DFT results

formula; system; functional; remark; trap energy ET − EV for the +2/+1 transition, with respect to the a-In₂O₃ valence band [eV]; trap energy ET − EV for the +2/0 transition, with respect to the a-In₂O₃ valence band [eV]
missing O atom near the interface of amorphous HfO₂ with amorphous In₂O₃; at a depth of 3.7 Å in amorphous In₂O₃ from interface 1, 3-fold coordinated by In; r2SCAN; "one site in one model; one charge is only metastable; the glass itself may hold the carrier; a lower structure may be missing; the same calculation in HSE06 missed its lab check"; 1.67; 1.29